α-sodium ferrite in R-3m, No. 166
functional: SCAN
remark: not the ground state; doubtful: it includes the strain energy of another functional's geometry
formation enthalpy: -1.8 eV atom⁻¹
observed: formation enthalpy -698 kJ/mol (trigonal, 298 K)

Pb₃Zr₂TiO₉ in Amm2, No. 38
functional: SevenNet-l3i5+D3(BJ) (machine-learned potential)
formation enthalpy: -2.4 eV atom⁻¹

Cd₂Hg₂S₃Se in P3m1, No. 156
functional: MACE-MPA-0 (machine-learned potential)
formation enthalpy: -0.4 eV atom⁻¹

TaNbP2 in Pmm2
functional: PET-OMat-S (machine-learned potential)
formation enthalpy: -1.0 eV atom⁻¹

HfZr₃N₄ in P-3m1, No. 164, 12% unlike-species pairs, P-3m1 ordering
functional: PBEsol
formation enthalpy: -1.9 eV atom⁻¹

TiPdSi₂ in Pmc2₁, No. 26
functional: PBE
remark: doubtful: it includes the strain energy of another functional's geometry
formation enthalpy: -0.5 eV atom⁻¹

Pb₂HfTiO₆ in R3m, No. 160
functional: PBEsol
formation enthalpy: -2.5 eV atom⁻¹

HfZr₂Cr in Pmmm, No. 47
functional: PBEsol
formation enthalpy: 0.3 eV atom⁻¹

Pb2ZrTiO6 in P4mm
functional: revPBE
remark: doubtful: it includes the strain energy of another functional's geometry
formation enthalpy: -2.2 eV atom⁻¹

W3MoSe5Te3 in P3m1
functional: rev-vdW-DF2
formation enthalpy: -0.4 eV atom⁻¹

MnSb₂VO₆ in C2/c, No. 15
functional: PBE+U
formation enthalpy: -2.0 eV atom⁻¹

Rb₂Mn₃GeAs₄ in C222, No. 21
functional: PBE
formation enthalpy: -0.3 eV atom⁻¹